DFT results

Crystal; Symmetry; System; Functional; Remark; Result
baddeleyite (ZrO2); -; (C_{O} + Cl_{O}) complex, charge -2, spin 1/2, on the O site with 4 Zr at a mean 2.21 Å and the O site with 3 Zr at a mean 2.09 Å, about C1 symmetry, nucleus: O with 4 Zr at 2.11 to 2.31 Å, 2.11 Å from the atom with the most spin; PBEsol on HSE06 geometries; -; "isotropic hyperfine parameter a for ¹⁷O 2.40 MHz; ¹⁷O dipolar hyperfine coupling T (A∥ = a_iso + 2T) -5.64 MHz; CQ(¹⁷O) -0.30 MHz; Voronoi atomic spin population ρ 0.065 electrons"
HfZrO4; Pc; Al on Zr's site next to C on O's site, polar orthorhombic phase, Hf and Zr in alternate (001) planes, charge 0, spin 1/2, on the O site with 1 Hf and 2 Zr at a mean 2.11 Å, about C1 symmetry, nucleus: O with 1 Zr at 2.03 Å and 2 Hf at 2.04 to 2.12 Å, 3.07 Å from the atom with the most spin; DD-PBE0 on HSE06 geometries; -; "isotropic hyperfine parameter a for ¹⁷O -9.97 MHz; ¹⁷O dipolar hyperfine coupling T (A∥ = a_iso + 2T) -1.85 MHz; Voronoi atomic spin population ρ 0.016 electrons"
baddeleyite-type HfO2; -; (Ca_{Hf} + N_{O}) complex, charge +1, spin 1, on the O site with 3 Hf at a mean 2.08 Å, about C1 symmetry, nucleus: O with 3 Hf at 2.07 to 2.12 Å, 2.55 Å from the atom with the most spin; r2SCAN on HSE06 geometries; in a test radical the isotropic part was over 25% off the all-electron value; "isotropic hyperfine parameter a for ¹⁷O -10.7 MHz; ¹⁷O dipolar hyperfine coupling T (A∥ = a_iso + 2T) -5.92 MHz"
tetragonal HfSiO4; I4_1/amd, tetragonal; (Si_{Hf} + Va_{Hf}) complex, charge 0, spin 1, about C1 symmetry, nucleus: O with 1 Si at 1.70 Å and 1 Hf at 2.38 Å, 3.08 Å from the atom with the most spin; HSE06; -; "isotropic hyperfine parameter a for ¹⁷O -20.4 MHz; ¹⁷O dipolar hyperfine coupling T (A∥ = a_iso + 2T) -65.3 MHz; CQ(¹⁷O) -14.9 MHz; EFG asymmetry parameter η 0.35; Voronoi atomic spin population ρ 0.886 electrons; s-projected spin magnetization within the atom's PAW sphere 0.012 electrons"